Crystal, Symmetry, Functional, Result
Ba1 Ca10 Sr2, Fmmm, r2SCAN meta-GGA, 44 component of the elastic stiffness tensor in Voigt notation 9.5 GPa; 55 component of the elastic stiffness tensor in Voigt notation 6.3 GPa; 66 component of the elastic stiffness tensor in Voigt notation 6.4 GPa
Ca3Zn2In2, Cmmm, r2SCAN meta-GGA, 44 component of the elastic stiffness tensor in Voigt notation 31.7 GPa; 55 component of the elastic stiffness tensor in Voigt notation 34.4 GPa; 66 component of the elastic stiffness tensor in Voigt notation 38.2 GPa
Al1 Ru2 Sc8, Imm2, r2SCAN meta-GGA, 55 component of the elastic stiffness tensor in Voigt notation 34.3 GPa; 66 component of the elastic stiffness tensor in Voigt notation 41.7 GPa
P14 Sn1 Zn1, Pnma, r2SCAN meta-GGA, 11 component of the elastic stiffness tensor in Voigt notation 34.9 GPa; 12 component of the elastic stiffness tensor in Voigt notation 7.7 GPa; 13 component of the elastic stiffness tensor in Voigt notation 7.4 GPa; 22 component of the elastic stiffness tensor in Voigt notation 183 GPa; 23 component of the elastic stiffness tensor in Voigt notation 18.0 GPa; 33 component of the elastic stiffness tensor in Voigt notation 45.2 GPa
LaMn3Cr4O12, Im-3, r2SCAN+U, 11 component of the elastic stiffness tensor in Voigt notation 396 GPa; 12 component of the elastic stiffness tensor in Voigt notation 129 GPa; 44 component of the elastic stiffness tensor in Voigt notation 102 GPa
Na1 O8 Ta3, Ibam, r2SCAN meta-GGA, 11 component of the elastic stiffness tensor in Voigt notation 369 GPa; 12 component of the elastic stiffness tensor in Voigt notation 141 GPa; 13 component of the elastic stiffness tensor in Voigt notation 91.1 GPa; 22 component of the elastic stiffness tensor in Voigt notation 368 GPa; 23 component of the elastic stiffness tensor in Voigt notation 214 GPa; 33 component of the elastic stiffness tensor in Voigt notation 334 GPa
Mn2 N1 Zn1, Cmcm, r2SCAN meta-GGA, 44 component of the elastic stiffness tensor in Voigt notation 84.3 GPa; 55 component of the elastic stiffness tensor in Voigt notation 83.6 GPa; 66 component of the elastic stiffness tensor in Voigt notation 91.3 GPa
GaCr(BO3)2, R-3, r2SCAN+U, 11 component of the elastic stiffness tensor in Voigt notation 463 GPa; 12 component of the elastic stiffness tensor in Voigt notation 152 GPa; 13 component of the elastic stiffness tensor in Voigt notation 120 GPa; 33 component of the elastic stiffness tensor in Voigt notation 285 GPa; 44 component of the elastic stiffness tensor in Voigt notation 107 GPa; 14 component of the elastic stiffness tensor in Voigt notation 29.1 GPa
C11H9CuIN3O, P-1, r2SCAN+rVV10, 44 component of the elastic stiffness tensor in Voigt notation 2.7 GPa; 55 component of the elastic stiffness tensor in Voigt notation 11.0 GPa; 66 component of the elastic stiffness tensor in Voigt notation 4.3 GPa; 14 component of the elastic stiffness tensor in Voigt notation -4.3 GPa; 15 component of the elastic stiffness tensor in Voigt notation 4.4 GPa; 16 component of the elastic stiffness tensor in Voigt notation -1.9 GPa
Ag3 As1 Ca3 Sb2, P-62m, r2SCAN meta-GGA, 11 component of the elastic stiffness tensor in Voigt notation 101 GPa; 12 component of the elastic stiffness tensor in Voigt notation 35.5 GPa; 13 component of the elastic stiffness tensor in Voigt notation 35.9 GPa; 33 component of the elastic stiffness tensor in Voigt notation 102 GPa; 44 component of the elastic stiffness tensor in Voigt notation 36.9 GPa
Al1 Bi1 Cl6, P21/c, r2SCAN+rVV10, 11 component of the elastic stiffness tensor in Voigt notation 25.2 GPa; 12 component of the elastic stiffness tensor in Voigt notation 10.7 GPa; 13 component of the elastic stiffness tensor in Voigt notation 7.8 GPa; 22 component of the elastic stiffness tensor in Voigt notation 26.8 GPa; 23 component of the elastic stiffness tensor in Voigt notation 8.3 GPa; 33 component of the elastic stiffness tensor in Voigt notation 14.7 GPa
NaTbO2, I41/amd, r2SCAN meta-GGA, 11 component of the elastic stiffness tensor in Voigt notation 244 GPa; 12 component of the elastic stiffness tensor in Voigt notation 93.9 GPa; 13 component of the elastic stiffness tensor in Voigt notation 67.8 GPa; 33 component of the elastic stiffness tensor in Voigt notation 107 GPa; 44 component of the elastic stiffness tensor in Voigt notation 63.2 GPa; 66 component of the elastic stiffness tensor in Voigt notation 75.9 GPa
C12H11N3O5, P21, r2SCAN+rVV10, 11 component of the elastic stiffness tensor in Voigt notation 28.0 GPa; 12 component of the elastic stiffness tensor in Voigt notation 14.8 GPa; 13 component of the elastic stiffness tensor in Voigt notation 15.4 GPa; 22 component of the elastic stiffness tensor in Voigt notation 15.4 GPa; 23 component of the elastic stiffness tensor in Voigt notation 11.7 GPa; 33 component of the elastic stiffness tensor in Voigt notation 23.7 GPa
As1 Se1 Y2, P4/mmm, r2SCAN meta-GGA, 11 component of the elastic stiffness tensor in Voigt notation 152 GPa; 12 component of the elastic stiffness tensor in Voigt notation 74.6 GPa; 13 component of the elastic stiffness tensor in Voigt notation 24.4 GPa; 33 component of the elastic stiffness tensor in Voigt notation 207 GPa; 44 component of the elastic stiffness tensor in Voigt notation 39.0 GPa; 66 component of the elastic stiffness tensor in Voigt notation 89.1 GPa
Ac1 K2 La1 O4, P2/m, r2SCAN meta-GGA, 11 component of the elastic stiffness tensor in Voigt notation 157 GPa; 12 component of the elastic stiffness tensor in Voigt notation 56.0 GPa; 13 component of the elastic stiffness tensor in Voigt notation 30.9 GPa; 22 component of the elastic stiffness tensor in Voigt notation 154 GPa; 23 component of the elastic stiffness tensor in Voigt notation 31.2 GPa; 33 component of the elastic stiffness tensor in Voigt notation 84.7 GPa
ordered In0.25Al0.75Te, P63mc, r2SCAN+rVV10, 11 component of the elastic stiffness tensor in Voigt notation 71.5 GPa; 12 component of the elastic stiffness tensor in Voigt notation 20.3 GPa; 13 component of the elastic stiffness tensor in Voigt notation 8.8 GPa; 33 component of the elastic stiffness tensor in Voigt notation 28.7 GPa; 44 component of the elastic stiffness tensor in Voigt notation 8.5 GPa